Calculations on zb-AlN:Li,V with Li on 8.33% and V on 8.33% of cation sites (0 GPa, Al$_{40}$Li$_{4}$V$_{4}$N$_{48}$ quasirandom supercell, single configuration) with HSE06 on r2SCAN+rVV10 geometries (remark: this method missed its lab check; an electronic state is unsure; a structure has almost no gap, so the k-mesh may be too coarse) yield a calculated VBM–CBM gap (counting any defect levels) of 0.85 eV.
With r2SCAN + transition-state theory with a kT/h prefactor, we obtain for a Ge dangling bond (backed by two Si and one Ge) near the interface of SiO2 on relaxed Si0.5Ge0.5(001) (1.4 Å into the Si0.5Ge0.5 from interface 1, total charge +1, reaction: Ge-H → bare Ge + H in a nearby bond) (remark: one path at one site in one model; the same calculation in HSE06 missed its lab check) a log10(k$_{reverse}$ [s⁻¹]) at 125 °C, incl. ZPE of 7.7 and a log10(k$_{reverse}$ [s⁻¹]) at 400 °C, incl. ZPE of 10.0.
Calculations on the Mo((CH$_{3}$)$_{3}$CN)2(N(CH$_{3}$)$_{2}$)2* → Mo((CH$_{3}$)$_{3}$CN)(N(CH$_{3}$)$_{2}$)2* + (CH$_{3}$)$_{3}$CN* step on Mo(110) with a preadsorbed CH$_{3}$ layer of 5.7 nm⁻² (surface cell area 1.75 nm²) with rev-vdW-DF2 (remark: this method missed its lab check on clean surfaces' barriers; getting through the layer probably has a higher barrier; it binds differently on the clean surface) yield a ΔE$_{TS}$ relative to the clean surface (gas-phase reference for both) of 4.18 eV.
Calculations on a single Ir adatom at an A step (with a square microfacet) of Pd(111) with transition-state theory on PBEsol (remark: the same calculation in r2SCAN+rVV10 missed its lab check on barriers; the adatom is metastable, as it's lower once it enters or rearranges the surface; functionals disagree on its spin) yield a downhill hop rate across the step edge, per path, 25 °C of 0.0029 s⁻¹, a downhill hop rate across the step edge, per path, 100 °C of 2.8 s⁻¹, a downhill hop rate across the step edge, per path, 250 °C of 7000 s⁻¹ and a downhill hop rate across the step edge, per path, 400 °C of 530000 s⁻¹.
Calculations on CH3CH2I adsorbed on Ir(111) precovered with 2.5 Me-amd per nm² (1.61 nm² cell, Me-amd: N,N'-dimethylacetamidinate) with rev-vdW-DF2 (remark: this method missed its lab check on clean surfaces; the clean surface's cell may differ in width) yield a ΔΔE_ads vs. clean surface (positive = weaker binding) of 0.42 eV.
With DFT (r2SCAN), we obtain for the (100) surface of tetragonal VAl$_{3}$ (vanadium trialuminide) in I4/mmm (D022 structure, 16.8 Å slab, relaxed in the 1×1 cell, cut between atomic planes 1.87 Å apart, with V and Al outermost on both sides, for the outermost Al atom) (remark: r2SCAN probably overstates the clean faces' magnetism) an outward displacement from the ideal bulk position of 0.08 Å, an in-plane shift Δr$_{∥}$ from the bulk lattice site of 0.04 Å, a Bader charge of -0.06 e, a minimum Al-Al distance of 2.686 Å and an on-site magnetic moment m of 0.04 μB.
Calculations on an O atom (neighbours Ga at 1.91 Å (which has 5 O), Ga at 1.97 Å (5 O), In at 2.12 Å (6 O)) in amorphous InGaZnO_x (In/Ga/Zn molar ratio 1/4/1) (quenched sample no. 8, free of defects, convolved with a 1 eV broadening function, energies calibrated on the observed peak of ZnO) with LAK with a full core hole on r2SCAN geometries (remark: such values missed their lab check; a learned potential made the glass) yield an oxygen K-edge XAS onset (0.25 Mb cross-section threshold) of 532.12 eV, a center of gravity of the O K-edge absorption from 528 to 548 eV of 538.78 eV, a 1st peak energy in O K-XANES (of 2 peaks) of 533.8 eV and an O K-edge absorption peak energy (2nd of 2 peaks) of 541.8 eV.
Calculations on a vacant Ge site near the boundary between Al$_{2}$O$_{3}$ and a Ge(001) substrate (0.6 Å into the Ge from interface 1, the upper (001) face of Ge against Al2O3, at a site bonded to 2 Ge + 2 O) with hybrid DFT (HSE06) (remark: one site in one model; one charge is only metastable; the defect moves or rebonds away from this site; includes a wider rearrangement of the stack; its rebonding leaves an atom further out short of a bond; not converged with the cell's size; this method missed its lab check) yield a -2/-3 trap level above the germanium valence band edge of 0.83 eV, a thermodynamic transition level (-2/-3), energy below the conduction band minimum of Ge of -0.17 eV, an ε(-2/-3) − E$_{VBM}$, a-Al$_{2}$O$_{3}$ of 3.11 eV and a (-2/-3) charge transition level below the CBM of amorphous Al$_{2}$O$_{3}$ of 2.33 eV.